DFT results

1. Hg3MgSSe3 (Pm): DFT (PBEsol) volume 27 Å³ per atom